V5B2S (space group I4/mcm) / DFT-r2SCAN / bulk modulus: 251 GPa